{"compound": "Si(CH3)(OC(CH3)(CHC(CH3)(O)))/Ru(0001) adsorption system", "method": "RPBE//rev-vdW-DF2", "remark": "the same calculation in rev-vdW-DF2 missed its lab check", "energy of formation from CH4(g), SiH4(g), H2O(g) and H2(g) [eV]": 5.45}
{"compound": "SiOC(CH3)(CHC(CH3)(O)) on Mo(111)", "method": "optB88-vdW//rev-vdW-DF2", "remark": "the same calculation in rev-vdW-DF2 missed its lab check", "energy of formation from CH4(g), H2O(g), SiH4(g) and H2(g) [eV]": 1.16}
{"compound": "one extra H2O molecule (intact or dissociated into two OH groups) in a-InGaZnO4 (cooling rate 3 K/ps)", "system": "mean over sites beside voids, Fermi level at the conduction band minimum, against water vapour", "method": "HSE06 (relaxed in HSE06)", "remark": "a learned potential made the glass; not checked against measurements, and a related check on crystals missed; without dispersion", "formation energy (charge 0, as two hydroxyls) [eV]": -0.87, "formation energy (charge 0, as a whole molecule) [eV]": -0.25}